{"compound": "baddeleyite-type hafnia", "system": "Lu_Hf defect, total magnetic moment 2 μB for q = +1 and 1 μB for q = 0", "method": "HISS + one-dimensional multiphonon theory with HSE06 coupling", "remark": "the same atoms are lower as another defect; the host also self-traps holes; from an extrapolated curve; near or past the s-wave limit, so it only shows fast capture; such values missed their lab check badly, and real capture can be far faster", "hole capture cross-section σp at 300 K via direct multiphonon emission, defect charge q = 0 before capture [cm²]": 4.4e-15}
{"compound": "CuAu-I ordered InGaAs2", "space_group": "P-4m2", "system": "As on In's site, net spin 0 μB at charge +2 and 1 μB at charge +1", "method": "r2SCAN + one-dimensional multiphonon theory with HSE06 coupling", "remark": "depends on where the coupling is taken; such values missed their lab check badly, and real capture can be far faster", "hole capture cross-section σp at 300 K via direct multiphonon emission, defect charge q = +1 before capture [cm²]": 2.3e-17}
{"compound": "silicon", "system": "N_Si–V_Si center, total magnetic moment 1 μB for q = 0 and 0 μB for q = -1", "method": "DD-r2SCAN + one-dimensional multiphonon theory with HSE06 coupling", "remark": "the spin is unsure; a lower electronic state was found; such values missed their lab check badly, and real capture can be far faster", "direct MPE electron capture cross section at 300 K (initial charge 0) [cm²]": 2.2e-14}
{"compound": "germanium", "system": "Cr_Ge defect, total magnetic moment 2 μB for q = 0 and 3 μB for q = -1", "method": "r2SCAN + one-dimensional multiphonon theory with HSE06 coupling", "remark": "may be a broken-symmetry spin state; the carrier changes its orbital on the way; from an extrapolated curve; other routes probably dominate; such values missed their lab check badly, and real capture can be far faster", "direct MPE electron capture cross section at 300 K (initial charge 0) [cm²]": 6.2e-16}
{"compound": "rutile titanium dioxide", "system": "Ag_Ti defect, net spin moment: 1 μB for charge 0, 0 μB for charge -1, metastable defect configuration for charge 0", "method": "HISS + one-dimensional multiphonon theory with HSE06 coupling", "remark": "the spin is unsure; depends on the cell's size; the host also self-traps holes; other routes probably dominate; such values missed their lab check badly, and real capture can be far faster", "hole capture cross-section σp at 300 K via direct multiphonon emission, defect charge q = -1 before capture [cm²]": 1e-18}
{"compound": "sinoite (disilicon dinitride oxide)", "system": "Sn_Si defect, total magnetic moment 0 μB for q = 0 and 1 μB for q = -1", "method": "r2SCAN + one-dimensional multiphonon theory with HSE06 coupling", "remark": "one charge is never the lowest (negative U); near or past the s-wave limit, so it only shows fast capture; such values missed their lab check badly, and real capture can be far faster", "direct MPE electron capture cross section at 300 K (initial charge 0) [cm²]": 1.6e-13}
{"compound": "monoclinic ZrO2", "space_group": "P21/c", "system": "Hg on Zr's site, net spin 1 μB at charge -1 and 0 μB at charge -2", "method": "HSE06 + one-dimensional multiphonon theory", "remark": "one charge is never the lowest (negative U); the host also self-traps holes; from an extrapolated curve; other routes probably dominate; near or past the s-wave limit, so it only shows fast capture; depends on where the coupling is taken; such values missed their lab check badly, and real capture can be far faster", "hole capture cross-section σp at 300 K via direct multiphonon emission, defect charge q = -2 before capture [cm²]": 8.9e-15, "hole capture cross-section σp at 150 K via direct multiphonon emission, defect charge q = -2 before capture [cm²]": 1.1e-14, "hole capture cross-section σp at 450 K via direct multiphonon emission, defect charge q = -2 before capture [cm²]": 9.5e-15, "nonradiative hole capture coefficient at 300 K, direct multiphonon emission, for a centre initially in charge state -2 [cm³/s]": 5.7e-08, "Ea of the hole-capture cross-section σp(T) around 300 K (initial charge state q = -2) [eV]": 0.00}
{"compound": "gallium nitride", "system": "Mn_Ga–V_Ga center, total magnetic moment 5 μB for q = 0 and 4 μB for q = -1", "method": "HSE06 + one-dimensional multiphonon theory", "remark": "the spin is unsure; the carrier moves to other atoms on the way, and a lower barrier may exist; the carrier changes its orbital on the way; other routes probably dominate; such values missed their lab check badly, and real capture can be far faster", "hole capture cross-section σp at 300 K via direct multiphonon emission, defect charge q = -1 before capture [cm²]": 3.1e-19, "hole capture cross-section σp at 150 K via direct multiphonon emission, defect charge q = -1 before capture [cm²]": 2.9e-19, "hole capture cross-section σp at 450 K via direct multiphonon emission, defect charge q = -1 before capture [cm²]": 5.7e-19, "nonradiative hole capture coefficient at 300 K, direct multiphonon emission, for a centre initially in charge state -1 [cm³/s]": 3.2e-12, "Ea of the hole-capture cross-section σp(T) around 300 K (initial charge state q = -1) [eV]": 0.02}
{"compound": "4H-SiC", "space_group": "P63mc", "system": "interstitial Ag, net spin 1 μB at charge +2 and 0 μB at charge +1, in a metastable form at charge +1", "method": "HISS + one-dimensional multiphonon theory with HSE06 coupling", "remark": "from an extrapolated curve; such values missed their lab check badly, and real capture can be far faster", "hole capture cross-section σp at 300 K via direct multiphonon emission, defect charge q = +1 before capture [cm²]": 1.4e-18}
{"compound": "sapphire (aluminum oxide)", "system": "C_i defect, net spin moment: 1 μB for charge +1, 0 μB for charge 0, metastable defect configuration for charge +1", "method": "r2SCAN + one-dimensional multiphonon theory with HSE06 coupling", "remark": "one charge is never the lowest (negative U); depends on where the coupling is taken; such values missed their lab check badly, and real capture can be far faster", "hole capture cross-section σp at 300 K via direct multiphonon emission, defect charge q = 0 before capture [cm²]": 7.4e-20}
{"compound": "InGaZnO4", "space_group": "P2/m", "system": "Al on Ga's site next to a vacancy of O, with its cations ordered, on the O site with 2 Ga + 2 Zn neighbours at a mean 1.99 Å, net spin 1 μB at charge +1 and 0 μB at charge 0, in a metastable form at charge +1", "method": "r2SCAN + one-dimensional multiphonon theory with HSE06 coupling", "remark": "one charge is never the lowest (negative U); the pair isn't bound at some charges; from an extrapolated curve; other routes probably dominate; such values missed their lab check badly, and real capture can be far faster", "hole capture cross-section σp at 300 K via direct multiphonon emission, defect charge q = 0 before capture [cm²]": 1.7e-16}
{"compound": "β-silicon nitride", "space_group": "P63/m, #176", "system": "Ge_N defect, N site with Si coordination number 3 and average bond distance 1.74 Å, supercell moment 1 μB for charge -2, 0 μB for charge -3", "method": "HSE06 + one-dimensional multiphonon theory", "remark": "it has rearranged away from the named sites; one charge is never the lowest (negative U); the repulsion is overstated; such values missed their lab check badly, and real capture can be far faster", "direct MPE electron capture cross section at 300 K (initial charge -2) [cm²]": 5.7e-21, "direct MPE electron capture cross section at 150 K (initial charge -2) [cm²]": 6.1e-23, "direct MPE electron capture cross section at 450 K (initial charge -2) [cm²]": 6.3e-20, "nonradiative electron capture coefficient at 300 K, direct multiphonon emission, for a center initially in charge state -2 [cm³/s]": 7.9e-14, "activation energy of the electron capture cross-section near 300 K, charge state -2 [eV]": 0.16}